{"compound": "Na₂CaHfTe₄", "space_group": "P2/m", "system": "-0.8% biaxial strain in the (001) plane", "method": "r2SCAN meta-GGA", "remark": "without LO-TO splitting", "highest Γ-point phonon frequency [cm-1]": 212}
{"compound": "LiRh₂NiC", "space_group": "P4/mmm", "system": "on the lattice of MgRh2NiC", "method": "DFT (PBEsol)", "D(E) averaged from about 0.2 eV below to about 0.2 eV above E_F [states/eV per atom]": 0.867, "maximum site-projected spin moment [Bohr magnetons]": 0.000}
{"compound": "zinc-blende GaSb", "space_group": "F-43m", "system": "at 3 GPa", "method": "PET-OMat-S (machine-learned potential)", "cell volume per atom [Å³ per atom]": 28.3}
{"compound": "V₄AlSnC₂", "space_group": "P6̄m2", "method": "r2SCAN+SOC", "cell volume per atom [Å³ per atom]": 12.6}
{"compound": "LaY₂InN", "space_group": "P4/mmm", "method": "DFT-LDA", "remark": "doubtful: the cell and its end members may not have kept one structure", "excess enthalpy over a mechanical mixture of Pm3̄m La₃InN and Pm3̄m Y₃InN [meV per atom]": 45.76}
{"compound": "Mg₂Nb₂S₇", "space_group": "C2/m", "method": "DFT (PBEsol)", "electron effective mass [m_0]": 0.41}
{"compound": "Ga₂AlBP₄", "space_group": "Amm2", "method": "SCAN", "remark": "doubtful: it includes the strain energy of another functional's geometry", "formation energy [eV atom⁻¹]": -0.35}
{"compound": "CuSnSb", "space_group": "Pmn2₁", "method": "DFT-LDA", "remark": "doubtful: it includes the strain energy of another functional's geometry", "formation energy [eV atom⁻¹]": 0.03}
{"compound": "LuZn₂SbSO₅", "space_group": "P1", "method": "r2SCAN+D3(BJ)", "calculated band gap [eV]": 1.94}
{"compound": "Rb₅AgO₂Te", "space_group": "P4/mmm", "method": "GAM", "remark": "doubtful", "average electronic part of the relative permittivity": 3.543, "isotropically averaged refractive index n(λ → ∞)": 1.882}
{"compound": "WPtCuZn", "space_group": "F4̄3m", "method": "HSE06 hybrid DFT", "D(E) averaged from about 0.2 eV below to about 0.2 eV above E_F [states/eV per atom]": 0.586, "mean Fermi velocity ⟨v_F⟩ [10⁵ m/s]": 3.816}
{"compound": "LuAl", "space_group": "Pm3̄m", "system": "+1.6% uniaxial strain along [001]", "method": "optB86b-vdW", "lowest q = 0 optical phonon frequency ν_opt (minus sign if imaginary) [cm-1]": 232.7}
{"compound": "Sr₂BiH₂", "space_group": "I4/mmm", "method": "HSE06 hybrid DFT", "lowest q = 0 optical phonon frequency ν_opt (minus sign if imaginary) [cm-1]": 74.58}
{"compound": "TiCu₂Co₂", "space_group": "I4/mmm", "method": "r2SCAN meta-GGA", "remark": "without LO-TO splitting", "highest Γ-point phonon frequency [cm-1]": 268}
{"compound": "BaSrMg", "space_group": "F4̄3m", "method": "PET-MAD-S 1.6 (machine-learned potential)", "v_L (polycrystal) [km s⁻¹]": 2.663, "speed of sound (shear waves, polycrystal) [km s⁻¹]": 1.591, "Θ_D (elastic) [K]": 139.1}
{"compound": "CoRh₂In", "space_group": "Fm3̄m", "method": "HSE06 hybrid DFT", "elastic stiffness constant C44 [GPa]": 103.1, "maximum site-projected spin moment [Bohr magnetons]": 2.454, "ν_H": 0.298, "v_L (polycrystal) [km s⁻¹]": 5.161, "speed of sound (shear waves, polycrystal) [km s⁻¹]": 2.766, "Θ_D (elastic) [K]": 373.5}
{"compound": "Sr₃S₂Te", "space_group": "P3̄m1", "method": "r2SCANh", "calculated band gap [eV]": 2.33}
{"compound": "Ti2InSb3", "space_group": "P-4m2", "method": "DFT (PBEsol)", "elastic stiffness constant C33 [GPa]": 179.6, "elastic stiffness constant C44 [GPa]": 49.55, "intraband plasma frequency ω_p (isotropic average) [eV]": 3.309, "unscreened plasma energy in the basal plane [eV]": 3.824, "c-axis Drude plasma frequency [eV]": 1.897, "direction-averaged ρλ [10⁻¹⁶ Ω m²]": 20.36}
{"compound": "TaMo2W3", "space_group": "P4/mmm", "method": "vdW-DF2", "formation energy [eV atom⁻¹]": -0.06}
{"compound": "NaLiSrSiO₄", "space_group": "I4̄", "system": "-1% biaxial strain in the (001) plane", "method": "B1WC", "calculated band gap [eV]": 6.19}
{"compound": "SnPbCd₂SeTe₃", "space_group": "Pm", "method": "DFT (PBEsol)", "remark": "doubtful", "ε(0)": 21.1}
{"compound": "Sn2GeSi", "space_group": "P-4m2", "method": "DFT (PBEsol)", "elastic stiffness constant C44 [GPa]": 41.34, "ν_H": 0.254, "estimated Vickers hardness (empirical correlation) [GPa]": 5.008, "v_L (polycrystal) [km s⁻¹]": 4.454, "speed of sound (shear waves, polycrystal) [km s⁻¹]": 2.558, "Θ_D (elastic) [K]": 279.6}
{"compound": "Hf₂NbC₂N", "space_group": "I4mm", "system": "on the lattice of Hf2ZrC2N", "method": "HSE06 hybrid DFT", "D(E) averaged from about 0.2 eV below to about 0.2 eV above E_F [states/eV per atom]": 0.248}
{"compound": "Zr₃Pd₅AuAl₃", "space_group": "Imm2", "method": "PET-OMAD-S (machine-learned potential)", "remark": "doubtful: the cell and its end members may not have kept one structure", "excess enthalpy over a mechanical mixture of Fm3̄m ZrAu₂Al and Fm3̄m ZrPd₂Al [meV per atom]": -1.390}